| compound | space group | system | functional | principal EFG component V<sub>zz</sub> at Ta [10²¹ V/m²] | tantalum quadrupole asymmetry parameter | nuclear quadrupole coupling constant of tantalum-181 [MHz] | frequency of the uppermost line in the ¹⁸¹Ta NQR spectrum [MHz] |
|---|---|---|---|---|---|---|---|
| CuPt<sub>2</sub>Ta | I4/mmm | element: Ta | PBE | -3.45 | 0.00 | 264.44 | 56.66 |
| Pt<sub>2</sub>Ta | Immm | element: Ta | r2SCAN+rVV10 | 4.62 | 0.78 | 353.97 | 70.94 |
| A15 GeTa<sub>3</sub> | - | element: Ta | r2SCAN+rVV10 | 5.29 | 0.00 | 405.86 | 86.97 |
| CoSi<sub>2</sub>Ta<sub>2</sub> | Immm | element: Ta | PBE | 8.49 | 0.66 | 650.80 | 133 |